DFT results

PBEsol ΔSCF on r²SCAN+rVV10 geometries run on clean m-HfO₂(1̄11), Si atom (in C2H6ClSi; bonded to 2 C and Cl, and to O of the surface) of reacted SiMe2Cl2 (split into C2H6ClSi (on Hf and O) and Cl (on Hf)), surface concentration Γ = 0.76 nm⁻² (remark: not checked against measurements; other products may be lower) finished: core-level Si 2p3/2 binding-energy shift (relative to Si bonded to 2 C and 2 Cl in gaseous SiMe2Cl2) = -0.87 eV
RPBE ΔSCF on r²SCAN+rVV10 geometries run on clean NiSi(010) slab (Miller indices referred to the Pnma cell with b shortest), surface Si atom (bonded to 4 Ni and Si, and to C of the adsorbate; 0.1 Å above the adsorbate-free surface's top heavy atom) beside adsorbed MgCp2 (with a ligand detached from its metal), surface concentration Γ = 0.89 nm⁻² (remark: its lab check passed, but had no case like this; the thin slab distorts; the surface is metastable, as it has a lower form; partly dissociated, with a bond stretched by over 18%; at best metastable, as a reacted form is lower) finished: Si 2p3/2 CLS relative to the substrate component = 0.00 eV
HSE06 ΔSCF on r²SCAN+rVV10 geometries run on bare Si(100) slab with p(2×2) dimer buckling, Si atom (in C8H21N2Si; bonded to H and 2 N, and to Si of the surface) of reacted SiH2(NHtBu)2 (split into C8H21N2Si (on Si) and H (on Si)), surface concentration Γ = 0.42 nm⁻² (remark: not checked against measurements; other products may be lower) finished: core-level Si 2p3/2 binding-energy shift (relative to Si bonded to 2 H and 2 N in gaseous SiH2(NHtBu)2) = -0.05 eV
PBEsol ΔSCF on r²SCAN+rVV10 geometries run on α-cristobalite SiO₂ (101) with silanol number α_OH = 4.9 nm⁻² (single silanols), Si atom (in H5N2Si; bonded to 2 H and N, and to O of the surface) of the adsorbed product of the step O-SiH3* + N2H4 → O-SiH2(NHNH2)* + H2 (earlier: SiH3(NiPr2) binds at O-H and loses NiPr2 as HNiPr2), surface concentration Γ = 0.61 nm⁻² (remark: not checked against measurements; the product may have lower forms) finished: Si 2p3/2 photoelectron binding-energy shift ΔE_b, taking Si bonded to 3 H and N in gaseous SiH₃(NiPr₂) as zero = 0.92 eV
RPBE ΔSCF on r²SCAN+rVV10 geometries run on Ru(0001)-(2×2) with 0.25 ML of O in hcp sites, Si atom (bonded to 3 H and N, and to Ru of the surface) of intact adsorbed SiH3(NEt2), surface concentration Γ = 0.99 nm⁻² (remark: not checked against measurements; at best metastable, as a reacted form is lower) finished: core-level Si 2p3/2 binding-energy shift (relative to Si bonded to 3 H and N in gaseous SiH3(NEt2), after adding the adsorbate-free surface's work function) = -0.95 eV
HSE06 ΔSCF on r²SCAN+rVV10 geometries run on clean Cu₂O(111), Si atom (in Cl4Si2; bonded to 2 Cl and Si, and to O of the surface; one of 2 alike) of reacted Si2Cl6 (split into Cl4Si2 (on Cu and O) and 2 × Cl (on Cu)), surface concentration Γ = 0.81 nm⁻² (remark: not checked against measurements; another termination may be more stable; the surface is metastable, as it has a lower form; other products may be lower; less sure, as electrons probably drifted into a level that the hole pulls down) finished: Si 2p3/2 CLS vs. the Si site with 3 Cl and one Si as bonded neighbors in gas-phase Si₂Cl₆ = -2.01 eV
PBEsol ΔSCF on r²SCAN+rVV10 geometries run on (101̄0) surface of β-Si₃N₄ with NH₂ and NH coverages of 4.5 and 4.5 nm⁻², Si atom (bonded to 2 H and 2 Cl, and to 2 N of the surface) of intact adsorbed SiH2Cl2, surface concentration Γ = 0.76 nm⁻² (remark: not checked against measurements) finished: Si 2p3/2 CLS (reference: Si bonded to 2 H and 2 Cl in SiH₂Cl₂ gas) = -3.50 eV
r²SCAN ΔSCF on r²SCAN+rVV10 geometries run on Ge(100)-2×1 surface saturated with H–Ge–Ge–OH dimers, all oriented the same way within a row, Si atom (in Cl3Si; bonded to 3 Cl, and to O of the surface) of reacted SiHCl3 (split into Cl3HOSi (with OH from the slab, with no bond to the surface) and H (on Ge)), surface concentration Γ = 0.78 nm⁻² (remark: not checked against measurements; other products may be lower) finished: Si 2p3/2 core-electron binding energy shift (ΔCEBE) from Si attached to H and 3 Cl in gaseous SiHCl₃ = -1.24 eV, initial-state part of the Si 2p3/2 BE shift, referenced to Si bonded to H and 3 Cl in gaseous SiHCl₃ = -0.06 eV, final-state (screening) contribution to the Si 2p3/2 binding-energy shift relative to Si bonded to H and 3 Cl in gaseous SiHCl₃ = -1.18 eV
PBEsol ΔSCF on r²SCAN+rVV10 geometries run on bare (010)-oriented β-Ga₂O₃ surface, Si atom (in C3H9Si; bonded to 3 C, and to O of the surface) of reacted SiHMe3 (split into C3H9Si (on O) and H (on Ga)), surface concentration Γ = 0.73 nm⁻² (remark: not checked against measurements; the surface is metastable, as it has a lower form; other products may be lower) finished: core-level Si 2p3/2 binding-energy shift (relative to Si bonded to H and 3 C in gaseous SiHMe3) = 0.52 eV
PBEsol ΔSCF on r²SCAN+rVV10 geometries run on W(110)-(2×1) with 0.5 ML of O in threefold hollow sites, Si atom (in SiH3; bonded to 3 H, and to 3 W of the surface) of the adsorbed product of the step SiH3(NiPr2) → SiH3* + NiPr2*, surface concentration Γ = 0.88 nm⁻² (remark: not checked against measurements; the product may have lower forms) finished: ΔBE(Si 2p3/2) vs. Si bonded to 3 H and N in SiH₃(NiPr₂)(g) (adsorbate-free surface work function added) = -1.71 eV
r²SCAN ΔSCF on r²SCAN+rVV10 geometries run on clean (101̄0) surface of wurtzite ZnO, Si atom (in C4H13N2Si; bonded to H and 2 N, and to O of the surface) of the adsorbed product of the step SiH(NMe2)3 → SiH(NMe2)2* + NMe2*, surface concentration Γ = 0.75 nm⁻² (remark: not checked against measurements; the product may have lower forms) finished: ΔE_B(Si 2p3/2) vs. gas-phase SiH(NMe2)3 Si bonded to H and 3 N = 1.05 eV, initial-state part of the Si 2p3/2 shift (relative to Si bonded to H and 3 N in gaseous SiH(NMe2)3) = 2.13 eV, final-state (screening) part of the Si 2p3/2 shift (relative to Si bonded to H and 3 N in gaseous SiH(NMe2)3) = -1.08 eV
r²SCAN ΔSCF on r²SCAN+rVV10 geometries run on AlN (0001) face with adsorbed fluorine (F/top-layer Al atomic ratio = 0.75), Si atom (bonded to 2 H and 2 Cl) of intact adsorbed SiH2Cl2, surface concentration Γ = 1.00 nm⁻² (remark: not checked against measurements; the slab has an unscreened polarization field; at best metastable, as a reacted form is lower; a bond of the surface opens) finished: Si 2p3/2 CLS (reference: Si bonded to 2 H and 2 Cl in SiH₂Cl₂ gas) = 0.07 eV, initial-state ΔBE of Si 2p3/2 (reference: Si bonded to 2 H and 2 Cl in SiH₂Cl₂ vapor) = 1.31 eV, Si 2p3/2 final-state shift with respect to Si bonded to 2 H and 2 Cl in the free SiH₂Cl₂ molecule = -1.24 eV